Computed values

Calculations on Ga3AlN4 in Cm (Cm order with 42% unlike pairs) with GGA-PBE yield a total energy with respect to the Cm configuration with 33% unlike-atom pairs of -1.640 meV per atom.
Calculations on monoclinic Sn4S5Se3 in Cm, No. 8 (Cm ordering, 54% unlike pairs) with LDA yield a total energy with respect to the Cm configuration with 33% unlike-atom pairs of -3.597 meV per atom.
With LDA, we obtain for monoclinic Sn2S3Se in Cm, No. 8 (Cm ordering, 38% unlike pairs) (remark: doubtful: it includes the strain energy of another functional's geometry) a total energy with respect to the Cm configuration with 33% unlike-atom pairs of 0.866 meV per atom.
With r²SCAN, we obtain for monoclinic Cd3HgZnSe5 in Cm, No. 8 (Cm ordering, 67% unlike pairs) a total energy with respect to the Cm configuration with 33% unlike-atom pairs of 0.739 meV per atom.
With RPBE, we obtain for monoclinic Hf4Se5Te3 in Cm, No. 8 (Cm ordering, 50% unlike pairs) (remark: doubtful: it includes the strain energy of another functional's geometry) a total energy with respect to the Cm configuration with 33% unlike-atom pairs of -3.291 meV per atom.